{"compound": "SrCaMgSbP", "space_group": "Cmc21", "method": "HSE06 + spin-orbit coupling", "a-axis electrical conductivity per relaxation time σ/τ of the undoped material at 900 K [×10¹⁸ per Ω m s]": 0.0026, "intrinsic electrical conductivity in the b direction divided by the relaxation time at 900 K [×10¹⁸ per Ω m s]": 0.00032, "intrinsic c-axis conductivity per unit relaxation time (σc/τ) at T = 900 K [×10¹⁸ per Ω m s]": 0.00053}
{"compound": "HgSnSe", "space_group": "P3m1", "method": "HSE06 + spin-orbit coupling", "a-axis electrical conductivity per relaxation time σ/τ of the undoped material at 300 K [×10¹⁸ per Ω m s]": 43, "a-axis electrical conductivity per relaxation time σ/τ of the undoped material at 600 K [×10¹⁸ per Ω m s]": 49, "a-axis electrical conductivity per relaxation time σ/τ of the undoped material at 900 K [×10¹⁸ per Ω m s]": 58, "intrinsic c-axis conductivity per unit relaxation time (σc/τ) at T = 300 K [×10¹⁸ per Ω m s]": 55, "intrinsic c-axis conductivity per unit relaxation time (σc/τ) at T = 600 K [×10¹⁸ per Ω m s]": 63, "intrinsic c-axis conductivity per unit relaxation time (σc/τ) at T = 900 K [×10¹⁸ per Ω m s]": 75}
{"compound": "Zn2TeSe", "space_group": "P-4m2", "method": "HSE06 + spin-orbit coupling", "a-axis electrical conductivity per relaxation time σ/τ of the undoped material at 900 K [×10¹⁸ per Ω m s]": 6.5e-05, "intrinsic c-axis conductivity per unit relaxation time (σc/τ) at T = 900 K [×10¹⁸ per Ω m s]": 6.4e-05}
{"compound": "Sr3Al2Si2", "space_group": "Immm", "method": "HSE06 + spin-orbit coupling", "a-axis electrical conductivity per relaxation time σ/τ of the undoped material at 300 K [×10¹⁸ per Ω m s]": 200, "a-axis electrical conductivity per relaxation time σ/τ of the undoped material at 600 K [×10¹⁸ per Ω m s]": 200, "a-axis electrical conductivity per relaxation time σ/τ of the undoped material at 900 K [×10¹⁸ per Ω m s]": 200, "intrinsic electrical conductivity in the b direction divided by the relaxation time at 300 K [×10¹⁸ per Ω m s]": 160, "intrinsic electrical conductivity in the b direction divided by the relaxation time at 600 K [×10¹⁸ per Ω m s]": 160, "intrinsic electrical conductivity in the b direction divided by the relaxation time at 900 K [×10¹⁸ per Ω m s]": 160}